DFT results

Task: estimate the rev-vdW-DF2 result for the band of the antisymmetric B-O stretch of OH bonded to B (one mode per cell) at the reacting site before the step B-O-H* + Hf(NMe2)4 → B-O-Hf(NMe2)3* + HNMe2 (earlier: BCl3 binds at O-H and loses Cl as HCl, then H2O replaces the grafted group's Cl with OH, releasing HCl (twice)) on (101) surface of α-cristobalite SiO2 with 4.9 Q³ silanols/nm² (1.6 nm² surface cell) (remark: not checked against measurements).
Answer: surface-normal component of the infrared intensity per cell 7.9 km/mol